Within HSE06, an Al interstitial (Alᵢ) in alpha-alumina (R3̄c) (spin magnetic moments of 1 and 0 μB in charge states +2 and +1, respectively) (remark: one charge is never the lowest (negative U); such values missed their lab check) is found to have an E_rel (q = +2, from the q = +1 geometry) of 1.90 eV, a Huang–Rhys factor for lattice relaxation after the charge-state change +1 → +2, evaluated in charge state +2 of 28, a ħΩ (charge +2, +2/+1 configuration coordinate) of 62 meV, an E_rel (q = +1, from the q = +2 geometry) of 1.72 eV, a Huang–Rhys factor for lattice relaxation after the charge-state change +2 → +1, evaluated in charge state +1 of 25 and a ħΩ (charge +1, +2/+1 configuration coordinate) of 62 meV.
Interstitial N in wurtzite AlN (P63mc) (net spin 0 μB at charge +3 and 1 μB at charge +2) was studied in HISS (remark: such values missed their lab check), where its E_rel (q = +3, from the q = +2 geometry) equals 1.37 eV, its Huang–Rhys factor for lattice relaxation after the charge-state change +2 → +3, evaluated in charge state +3 equals 17, its ħΩ (charge +3, +3/+2 configuration coordinate) equals 77 meV, its E_rel (q = +2, from the q = +3 geometry) equals 1.89 eV, its Huang–Rhys factor for lattice relaxation after the charge-state change +3 → +2, evaluated in charge state +2 equals 20 and its ħΩ (charge +2, +3/+2 configuration coordinate) equals 93 meV.
Within HSE06, the Cu–Sc complex (Cuᵢ–Sc_Hf) in monoclinic hafnium oxide (P2₁/c) (N↑ − N↓ equivalent to 0 μB at q = 0 and 1 μB at q = -1, higher-lying local minimum at q = 0) (remark: one charge is never the lowest (negative U); such values missed their lab check) is found to have an E_rel (q = 0, from the q = -1 geometry) of 1.26 eV, a Huang–Rhys factor for lattice relaxation after the charge-state change -1 → 0, evaluated in charge state 0 of 35, a ħΩ (charge 0, 0/-1 configuration coordinate) of 31 meV and a ħΩ (charge -1, 0/-1 configuration coordinate) of 29 meV.
The Cu–C complex (Cuᵢ–C_O) in alpha-quartz silica (P3₂21) (N↑ − N↓ equivalent to 1 μB at q = -2 and 0 μB at q = -3, higher-lying local minimum at q = -2) was studied in HISS (remark: one charge is never the lowest (negative U); an unsure charge correction; such values missed their lab check), where its E_rel (q = -2, from the q = -3 geometry) equals 1.25 eV, its Huang–Rhys factor for lattice relaxation after the charge-state change -3 → -2, evaluated in charge state -2 equals 23, its ħΩ (charge -2, -2/-3 configuration coordinate) equals 46 meV, its E_rel (q = -3, from the q = -2 geometry) equals 1.27 eV, its Huang–Rhys factor for lattice relaxation after the charge-state change -2 → -3, evaluated in charge state -3 equals 22 and its ħΩ (charge -3, -2/-3 configuration coordinate) equals 49 meV.